{"formula": "O-deficient site (V_O) with added N close to the a-Al2O3/a-InGaZn4O7 interface", "case": "distance from interface 1 into the amorphous InGaZn4O7: 6.4 Å", "xc": "r2SCAN", "remark": "one site in one model; one charge is only metastable; the glass itself may hold the carrier; includes a wider rearrangement of the stack; the same calculation in HSE06 missed its lab check", "(+4/+3) charge transition level above the a-InGaZn4O7 VBM [eV]": -0.02}